Simulation summary

When an ordered monolayer of the silanetriol C11H26O3Si (O-H* + R-Si(OH)3 → O-Si(OH)2R* + H2O, R = undecyl) on 4H-SiC(0001), with one OH on each top Si atom is calculated with rev-vdW-DF2 (remark: not checked against measurements; on the hexagonally stacked one of this polytype's two terraces; the silanes aren't cross-linked; a small difference, which magnifies errors), the differential reaction energy per molecule from 3.49 to 4.07 molecules/nm² (negative = favorable) is -1.1 eV and the differential reaction energy per molecule from 4.07 to 4.88 molecules/nm² (negative = favorable) is 2.2 eV. We ran B3LYP-D4/C-PCM with no outer waters on aqueous [Cu(C5HF6O2)(H2O)4]⁺ (octahedral, doublet, ligand bound by 2 carbonyl O; ligand, in any protonation state: hexafluoroacetylacetonate) and found that its largest harmonic wavenumber is 3842 cm^-1. When Ni on Zr's site in monoclinic ZrO2 (space group P21/c) (net spin 2 μB at charge -2 and 1 μB at charge -3) is calculated with DD-r2SCAN (remark: from an extrapolated curve; such values missed their lab check), the Franck–Condon relaxation energy in charge state -3 after a vertical transition from charge state -2 is 1.53 eV. We ran PBEsol ΔSCF on r2SCAN+rVV10 geometries on a C atom (bonded to H and 2 C; one of 3 alike) of intact adsorbed pyridine on bare α-Al2O3(1-102) (coverage 0.82 per nm²) (remark: not checked against measurements) and found that its ΔBE(C 1s) relative to C bonded to H and 2 C in gas-phase pyridine, 3-atom average is 0.28 eV. When the reaction O-GeMe3* + O3 → O-GeMe2(OOOMe)* (oxidant's insertion; following O-H* + GeMe4 → O-GeMe3* + CH4; the grafted Ge is bonded to one O of the surface) on alpha-cristobalite SiO2 (101) surface, single silanol coverage 4.9 /nm² (1.63 nm² cell) is calculated with RPBE//r2SCAN+rVV10 (remark: not checked against measurements; its electronic state is in doubt; one determinant describes ozone poorly), the Ea from the adsorbed state is 1.18 eV, the ETS relative to separated reactants is 1.30 eV, the energy barrier of the reverse step is 2.82 eV and the overall energy barrier (largest rise from any state to a later one) is 1.30 eV. We ran rev-vdW-DF2 on the elementary step cyclo[CH(SiH3)CHCHCHCH]* → cyclo[CH(SiH2)CHCHCHCH]* + H* on Si-terminated HfSi (210), axes b < c < a (remark: this method missed its lab check; the saddle has no imaginary mode on a rigid slab) and found that its ETS − EIS, with the adsorbed reactant as initial state is 0.20 eV and its Ea,app (from the gas-phase reactant) is -1.74 eV. We ran r2SCAN+rVV10 on t-phase ZrO2 (P42/nmc) with 6.25% Nd (cation-site basis) and 1.56% compensating O vacancies (O-site basis) (clamped to the polar phase's (111) plane at +2% biaxial strain, in its own lowest orientation, one quasi-random Zr30Nd2O63 cell) (remark: the tetragonal cell is distorted, and is tetragonal only on average) and found that its effective coordination number (ECN) of Nd is 7.7, its mean Nd bond length is 2.406 angstrom, its effective coordination number (ECN) of Zr is 6.4, its mean Zr bond length is 2.145 angstrom, its effective coordination number (ECN) of O is 3.3 and its mean O bond length is 2.156 angstrom. When aqueous-phase [VO(NH3)(OH)(H2O)3]+ (distorted octahedral, doublet) is calculated with B3LYP-D4/C-PCM with no outer waters, the V–N distance to coordinated ammonia is 2.115 angstrom, the vanadium–oxo bond distance is 1.599 angstrom, the vanadium–hydroxide bond length is 1.871 angstrom, the minimum V–O(H2O) bond distance is 2.105 angstrom and the V–H2O bond length (max) is 2.303 angstrom. When a 5-atom nickel cluster supported on the bare (10-10) surface of wurtzite ZnO (lowest form found, unreacted with the surface) is calculated with rev-vdW-DF2 (remark: the same calculation in r2SCAN+rVV10 missed its lab check; the intact adatom is only metastable), the −E_form per atom of the adsorbed cluster, relative to isolated adatoms (positive = stable) is 0.93 eV and the energy required to detach a single atom from the cluster onto the bare surface as an isolated adatom is 1.46 eV. We ran r2SCAN on r2SCAN+rVV10 geometries on a C atom (bonded to 3 H and C; one of 2 alike) of intact adsorbed iPrOH on hydroxylated monoclinic HfO2(001) surface (7.6 bridging OH/nm²) (coverage 0.95 per nm²) and found that its ground-state q_Bader(C) is 0.01 e, its q_Bader(C) with the core hole (hole charge included) is -1.11 e, its number of electrons gained by the adsorbate on core-hole formation from Bader analysis, which overestimates the charge transfer is 0.08 and its initial-state ΔBE(C 1s) range across like atoms (max − min) is 0.05 eV. We ran optB86b-vdW on r2SCAN geometries on La dissolved in cubic titanium carbide (TiC) (space group Fm-3m) (rich limits set by the pure elements or spontaneous vacancies, ignoring other compounds) (remark: the same calculation in r2SCAN missed its lab check; this route is in doubt) and found that its equilibrium activation energy for diffusion by the Ti vacancy mechanism, relative to its most stable site (Ti-rich limit) is 6.91 eV and its activation energy for Ti-vacancy-mediated diffusion at equilibrium under C-rich conditions, referenced to the most stable site is 6.04 eV. We ran HISS on C on Si's site next to a vacancy of Ge in zinc-blende SiGe (space group F-43m) (an ordered alloy, net spin 1 μB at charge -1 and 0 μB at charge -2) (remark: the same atoms are lower as another defect; such values missed their lab check) and found that its vertical photoionisation energy for electron release from charge state -2 is 0.39 eV, its vertical PL energy, valence band hole captured by the defect at q = -2 is 0.96 eV and its vertical optical ionization energy, hole to the valence band, initial charge state -1 is 1.32 eV.